{"compound": "ordered Sn0.25Si0.75O2", "space_group": "C2, no. 5", "method": "LDA", "remark": "doubtful: it includes the strain energy of another functional's geometry", "formation energy [eV per atom]": -2.65}
{"compound": "Pb2SnTiO6", "space_group": "P4mm, no. 99", "method": "PBE", "formation energy [eV per atom]": -1.85}
{"compound": "Al3PAs2", "space_group": "I-4m2, no. 119", "method": "PW91", "formation energy [eV per atom]": -0.57}
{"compound": "Cd2SnSiO6", "space_group": "R3", "method": "PBE", "formation energy [eV per atom]": -1.65}
{"compound": "TlScTe2", "space_group": "P4/mmm, no. 123", "method": "PBE", "remark": "doubtful: it includes the strain energy of another functional's geometry", "formation energy [eV per atom]": -0.39}
{"compound": "Ge2Ga2S5", "space_group": "P-3m1, no. 164", "method": "optB88-vdW", "formation energy [eV per atom]": -0.67}
{"compound": "Cs2CuAsBr6", "space_group": "P4/mmm, no. 123", "method": "PBEsol", "formation energy [eV per atom]": -1.10}
{"compound": "Sm2Co15Ga2", "space_group": "R-3m, no. 166", "method": "PBE", "formation energy [eV per atom]": -0.10}
{"compound": "H4MgO2BrCl", "space_group": "Cm, no. 8", "method": "PBE", "formation energy [eV per atom]": -1.31}
{"compound": "NbCrN", "space_group": "P4/nmm, no. 129", "method": "WC", "remark": "doubtful: it includes the strain energy of another functional's geometry", "formation energy [eV per atom]": -1.04}
{"compound": "ScZr2TaO8", "space_group": "I-4, no. 82", "method": "PBE", "formation energy [eV per atom]": -3.27}
{"compound": "BSb", "space_group": "P63/mmc", "method": "MACE-MPA-0 (machine-learned potential)", "remark": "doubtful: it includes the strain energy of another functional's geometry", "formation energy [eV per atom]": 0.72}
{"compound": "Li6NBr3", "space_group": "I4/m, no. 87", "system": "started as Cm", "method": "LDA", "formation energy [eV per atom]": -1.32}
{"compound": "SrCuOSe", "space_group": "Cmcm, no. 63", "method": "MACE-MPA-0 (machine-learned potential)", "formation energy [eV per atom]": -1.33}
{"compound": "ordered PbSe0.5Te0.5", "space_group": "Pmc21, no. 26", "method": "PBEsol", "formation energy [eV per atom]": -0.38}
{"compound": "BaMnIrAs2", "space_group": "I-4m2", "method": "vdW-DF-C09", "formation energy [eV per atom]": -0.60}
{"compound": "ordered Sc0.75Al0.25N", "space_group": "C2/m, no. 12", "method": "PET-OMAD-S+D3(BJ) (machine-learned potential)", "formation energy [eV per atom]": -1.98}
{"compound": "HgInSnO4", "space_group": "Pmc21, no. 26", "method": "PBEsol", "formation energy [eV per atom]": -1.20}
{"compound": "MgGeO3", "space_group": "C2/c, no. 15", "method": "MACE-MPA-0 (machine-learned potential)", "formation energy [eV per atom]": -2.29, "experimental value": "MgGeO3 (phase not stated): formation enthalpy -1208.3 kJ/mol (298 K)"}
{"compound": "Ga2AlN3", "space_group": "Cm, no. 8", "method": "AM05", "formation energy [eV per atom]": -0.93}
{"compound": "ordered HgS0.4Se0.4Te0.2", "space_group": "R3m, no. 160", "method": "RPBE", "formation energy [eV per atom]": -0.29}
{"compound": "HfVSi4", "space_group": "Amm2, no. 38", "method": "PBE", "formation energy [eV per atom]": -0.39}
{"compound": "ordered Cd0.25Zn0.75Te", "space_group": "Pm, no. 6", "method": "PBEsol", "formation energy [eV per atom]": -0.38}
{"compound": "ordered Ga0.5Al0.5N", "space_group": "P3m1, no. 156", "system": "P3m1 order with 12% unlike pairs", "method": "RPBE+D3", "remark": "doubtful: it includes the strain energy of another functional's geometry", "formation energy [eV per atom]": -0.83}